crystal	space group	theory	result	lab value
AsInSe	Pnma	rev-vdW-DF2	ρ 5.52 g/cm3; formation energy ΔE_cp relative to the most competing phases 35 meV per atom	-
Be₄Cu₂O₅	C2	r2SCAN+U	ρ 4.50 g/cm3; formation energy ΔE_cp relative to the most competing phases 217 meV per atom	-
As₄Ga₂MgSi	I2₁2₁2₁	r2SCAN+rVV10	ρ 4.47 g/cm3; cohesive energy 3.51 eV/atom	-
F₆LiMoTl₂	Fm-3m	r2SCAN+U	ρ 7.11 g/cm3; formation energy ΔE_cp relative to the most competing phases -14 meV per atom	-
AlN₁₆ScZr₁₂	P4/mmm	r²SCAN	ρ 6.25 g/cm3; formation energy ΔE_cp relative to the most competing phases 43 meV per atom; cohesive energy 6.92 eV/atom; density of states at the Fermi energy 0.15 per eV per atom	-
HfMg₄N₄	P-1	r²SCAN	ρ 4.83 g/cm3; formation energy ΔE_cp relative to the most competing phases 113 meV per atom; cohesive energy 4.74 eV/atom	-
CaO₆Sc₄	Cmcm	r²SCAN	ρ 4.11 g/cm3; formation energy ΔE_cp relative to the most competing phases 50 meV per atom; cohesive energy 6.67 eV/atom; density of states at the Fermi energy 0.32 per eV per atom	-
CoMnNi₆	P4/mmm	r²SCAN	ρ 8.88 g/cm3; formation energy ΔE_cp relative to the most competing phases 11 meV per atom; cohesive energy 4.56 eV/atom; density of states at the Fermi energy 0.81 per eV per atom	-
2H-MoSe₂	P6₃/mmc	r2SCAN+rVV10	ρ 6.81 g/cm3; formation energy ΔE_cp relative to the most competing phases -236 meV per atom; cohesive energy 4.56 eV/atom	density = 6.9 g/cm³, cohesive energy = 4.55 eV per atom (heats of formation)
BiHf₂S	P6₃/mmc	r²SCAN	ρ 11.88 g/cm3; formation energy ΔE_cp relative to the most competing phases 141 meV per atom; cohesive energy 5.32 eV/atom; density of states at the Fermi energy 0.41 per eV per atom	-
IOTm	P4/nmm	r2SCAN+rVV10	ρ 7.64 g/cm3; formation energy ΔE_cp relative to the most competing phases -123 meV per atom	-
In2ICl	I-4m2	r2SCAN+rVV10	ρ 5.02 g/cm3; formation energy ΔE_cp relative to the most competing phases 22 meV per atom; cohesive energy 2.74 eV/atom	-
Os₂RuSnTa₂TiW₃	P4/nmm	r²SCAN	ρ 16.28 g/cm3; formation energy ΔE_cp relative to the most competing phases 35 meV per atom; cohesive energy 7.35 eV/atom; density of states at the Fermi energy 0.35 per eV per atom	-
K2C6(CN)	P3m1	r²SCAN	ρ 1.92 g/cm3; formation energy ΔE_cp relative to the most competing phases 46 meV per atom; cohesive energy 6.12 eV/atom; density of states at the Fermi energy 0.19 per eV per atom	-
N₄Ta₃	I-4m2	r2SCAN+rVV10	ρ 13.19 g/cm3; formation energy ΔE_cp relative to the most competing phases 99 meV per atom; cohesive energy 7.58 eV/atom; density of states at the Fermi energy 0.17 per eV per atom	-
NO₂Ti₂	C2/m	GGA-PBEsol	ρ 4.51 g/cm3; formation energy ΔE_cp relative to the most competing phases 38 meV per atom; density of states at the Fermi energy 0.28 per eV per atom	-